Computed values

formula, case, functional, remark, segregation energy from a substitutional site in bulk NiAl (negative if bound) [eV]
"NiAl (CsCl prototype), Σ5 (310)[001] symmetric tilt GB, Cl on Al site", "segregation site: most open Al, boundary area per solute atom = 0.78 nm²", DFT (r2SCAN), not checked against measurements, -1.30